Simulation summary

| Crystal | System | Theory | Result | expt. |
|---|---|---|---|---|
| beta-silicon nitride | at 5 GPa | r2SCAN | electron effective mass m* 0.49 m_e | Si3N4 (amorphous): electron mass 0.5 m_e (film, approximate value) |
| rock-salt palladium hydride | +1.6% biaxial strain in the (001) plane, other dimensions held | WC | density of states within about 0.2 eV of the Fermi energy 0.243 states/eV per atom; average v_F 7.504 10⁵ m/s; ΔE vs. the undeformed cell 5.359 meV/atom; half-trace of the in-plane stress tensor (compression negative) 5.957 GPa | - |